Q: What does DFT-HSE06 give for the (110) surface of Ag4SnSb (P4/mmm) (10.5 Å film)?
A: The density of states within about 0.2 eV of the Fermi energy is 0.240 states/eV per atom.

Q: What does MS-B86bl give for Y2Pd2In (100) (P4/mbm) (thickness t = 15.3 Å) (remark: doubtful)?
A: The density of states within about 0.2 eV of the Fermi energy is 0.600 states/eV per atom.

Task: estimate the HSEsol result for a (110)-oriented slab of Nb4W3Mo4 (roughly 9 angstroms thick, using the ordered phase's crystallographic axes, outermost tungsten atoms replaced by cobalt).
Answer: density of states within about 0.2 eV of the Fermi energy 0.571 states/eV per atom, spin polarization near EF -0.21 % and largest atomic spin magnetic moment 1.949 μ_B

Q: What does PBEsol+SOC give for WCrFeAl (F-43m)?
A: The density of states within about 0.2 eV of the Fermi energy is 0.939 states/eV per atom, the largest atomic spin magnetic moment is 0.649 μ_B and the largest orbital moment magnitude on any atom is 0.027 μ_B.

Q: What does DFT-HSE06 give for a (010)-oriented slab of FeCo2B (thickness ≈ 10 Å)?
A: The density of states within about 0.2 eV of the Fermi energy is 0.189 states/eV per atom, the spin polarization near EF is 17.54 % and the largest atomic spin magnetic moment is 3.105 μ_B.

Q: What does mBEEF give for Ca2Pd6Si (R-3m)?
A: The density of states within about 0.2 eV of the Fermi energy is 0.238 states/eV per atom.

Task: estimate the DFT-r2SCAN result for IrRhIn2 (110) (Fm-3m) (thickness t = 9.1 Å) (remark: doubtful).
Answer: density of states within about 0.2 eV of the Fermi energy 0.495 states/eV per atom

Task: estimate the r2SCAN+SOC result for MoPt2 (110) (Immm) (thickness t = 11.3 Å).
Answer: density of states within about 0.2 eV of the Fermi energy 0.783 states/eV per atom

Task: estimate the DFT-PBEsol result for CaTiIr2Ge (100) (I-4m2) (thickness t = 4.0 Å).
Answer: density of states within about 0.2 eV of the Fermi energy 0.886 states/eV per atom

Q: What does DFT-HSE06 give for HfTi2Se (010) (Cmcm) (thickness t = 14.6 Å)?
A: The density of states within about 0.2 eV of the Fermi energy is 0.573 states/eV per atom.

Task: estimate the PBEsol+D3(BJ) result for 2H-Ag.
Answer: density of states within about 0.2 eV of the Fermi energy 0.291 states/eV per atom and average Fermi velocity 13.07 10⁵ m/s

Task: estimate the DFT-r2SCAN result for MgNi2Ga (P4/mmm).
Answer: density of states within about 0.2 eV of the Fermi energy 0.550 states/eV per atom and average Fermi velocity 4.929 10⁵ m/s